DFT results

orthorhombic HNiTe2 in Pmn2_1, #31 / rev-vdW-DF2 / reflectance at 589 nm 48.76 % / refractive index at 589 nm 2.042 / refractive index at 193 nm 1.714 / extinction coefficient at 193 nm 1.690
trigonal Nb5WC3N3 in P3m1, #156 / EV93 / density of states within about 0.4 eV of the Fermi level 0.383 states/eV per atom
tetragonal La2PtGa10 in I4/mmm, #139 / SOGGA / energy of formation -0.60 eV per atom
Nb2Mo3 in R-3m / DFT-PBEsol / energy of formation -0.12 eV per atom